Calculated properties

[hybrid DFT (HSE06)] Y2OTe2 [P-6m2]: calculated energy gap = 1.21 eV
[DFT (LDA)] monoclinic Pb5S4Se [C2/m, #12], -1.5% (001) biaxial strain: calculated energy gap = 0.00 eV
[BLYP+D3(BJ)] trigonal Mg2Cd2HgSe5 [P3m1, #156], +3% (11-20) biaxial strain: calculated energy gap = 0.17 eV
[WC] Na3SbS4 [I-43m]: calculated energy gap = 1.82 eV
[MS2] Pd5CoSi2Ge [Amm2]: calculated energy gap = 0.00 eV
[HSE06@PBE] BiSbTe3 [Pnma]: calculated energy gap = 0.64 eV
[LDA (VWN)] trigonal ZrTiS4 [P-3m1, #164]: calculated energy gap = 0.00 eV
[DFT (LDA)] V2SnGeH2 [Pmm2]: calculated energy gap = 0.00 eV
[HSE06@PBE] rhombohedral MgZnO2 [R-3m, #166]: calculated energy gap = 4.47 eV [experimental value: Mg0.5Zn0.5O (alloy): band gap 4.5 eV (film, metastable solid solution)]
[DFT-PBEsol] Al3PAs2 [P3m1], -2.4% biaxial strain in the (0001) plane: calculated energy gap = 1.01 eV
[PBE0@PBE] LaAgSTe [P21/c], -1.6% biaxial strain in the (010) plane: calculated energy gap = 2.07 eV
[DFT-PBE] rock-salt NaBr: calculated energy gap = 4.19 eV [experimental value: band gap 7.5 eV (NaCl structure)]